MgO in Fm-3m, S on O's site, net spin 0 μB at charge +4 and 1 μB at charge +3
functional: DD-r2SCAN
remark: a lower electronic state was found; one charge is never the lowest (negative U); an unsure charge correction; such values missed their lab check
vertical photoluminescence energy for electron capture at charge +4: 3.05 eV
vertical optical ionization energy, hole to the valence band, initial charge state +4: 5.57 eV

reaction Rh(cod)(Cp)* → Rh(cyclo[CH2CH2CHCHCH2CHCHCH])(Cp)* + H* on Rh(111) precovered with 5.1 O per nm², 1.57 nm² cell, cod: 1,5-cyclooctadiene
functional: RPBE//rev-vdW-DF2
TS energy shift, covered minus clean surface, gas-referenced: -0.31 eV

(0001) facet of a graphite crystal, one impact of a neutral 48 eV Ar atom, arriving at 90° to the surface plane, directed at a point 0.1 Å from the center of the broadest gap among the uppermost atoms, line of approach 1.32 and 1.36 Å from two top carbon atoms, target at 0 K, depths beneath the host's outermost atom, negative toward the vacuum
functional: r2SCAN molecular dynamics
remark: one trajectory, not a mean
substrate kinetic energy E_k at 57 fs: 19.70 eV
substrate kinetic energy E_k at 74.9 fs: 19.81 eV
substrate kinetic energy E_k at 86.1 fs: 18.34 eV
substrate kinetic energy E_k at 96.7 fs: 15.28 eV
substrate kinetic energy E_k at 107.6 fs: 13.89 eV
substrate kinetic energy E_k at 149.7 fs: 19.36 eV

Cl at an interstitial site in amorphous In-Ga oxide (In:Ga = 1:1 at. ratio), form at this site for q = -1: chloride ion, bonds: Cl–Ga 2.24 Å and Cl–In 2.49 Å, E_C − E_F = 0 eV, reference: ½Cl2
functional: DFT-r2SCAN
remark: a learned potential made the glass; not checked against measurements; one site in one model
ΔE_f (charge -1): -0.50 eV